Computed values

crystal & space group & functional & result \\
\hline
tetragonal RbTl$_2$Zn$_2$F$_7$ & I4/mmm, tetragonal & r2SCAN shifted to the HSE06 gap & ordinary index n$_o$ at 589 nm (E ⊥ c) 1.78; refractive index for 589 nm light polarised parallel to the c-axis 1.77 \\
FeW3(PO4)6 & P1 & r2SCAN+U & heat of formation -2.31 eV per atom \\
Br6 Rb2 U1 & No. 14 & HSE06 & computed VBM–CBM gap 3.12 eV \\
orthorhombic U(PO$_4$)F & Pnma, orthorhombic & HSE06 & max abs(m) in U atomic spheres 1.70 Bohr magnetons \\